Computed values

Calculations on Hg5SSeTe3 (R3m) (-1.6% biaxial strain in the (0001) plane) with DFT (PBEsol) yield an energy difference ΔE with respect to the unstrained lattice of 3.970 meV per atom and an average in-plane stress (σxx + σyy)/2 (tensile > 0) of -1.253 GPa. Calculations on SnLu2O (P4/nmm) (ε = +4.5% along [110], all other strain components zero) with SevenNet-l3i5 (machine-learned potential) yield an energy difference ΔE with respect to the unstrained lattice of 21.57 meV per atom and an axial stress under uniaxial loading (tensile positive) of 7.228 GPa. With MACE-MPA-0 (machine-learned potential), we obtain for CuPt5 (P-62m) (applied [0001]–[1-100] shear of +1.8%) an energy difference ΔE with respect to the unstrained lattice of 0.441 meV per atom and a tangential stress of 0.516 GPa. With MACE-MPA-0 (machine-learned potential), we obtain for tetragonal PbTiO3 (P4mm) (+0.75% shear strain between [110] and [001]) an energy difference ΔE with respect to the unstrained lattice of 0.086 meV per atom and a tangential stress of 0.252 GPa. Calculations on CrCu2SiSe4 (Pmn21) (under biaxial strain of +3.6% in the (100) plane, other dimensions fixed) with DFT (r2SCAN) (remark: doubtful) yield an energy difference ΔE with respect to the unstrained lattice of 22.96 meV per atom. Calculations on Cu3PSe4 (copper selenophosphate) (Pmn21) (under biaxial strain of -3% in the (001) plane, other dimensions fixed) with DFT (PBEsol) yield an energy difference ΔE with respect to the unstrained lattice of 20.95 meV per atom and an average in-plane stress (σxx + σyy)/2 (tensile > 0) of -5.831 GPa. Calculations on V7Rh (I4/mmm) (-2% biaxial strain in the (001) plane) with DFT (r2SCAN) (remark: doubtful) yield an energy difference ΔE with respect to the unstrained lattice of 11.96 meV per atom. With DFT (r2SCAN), we obtain for 36H-silicon carbide (uniaxially strained by +1.5% along [0001]) an energy difference ΔE with respect to the unstrained lattice of 4.025 meV per atom and an axial stress under uniaxial loading (tensile positive) of 8.249 GPa.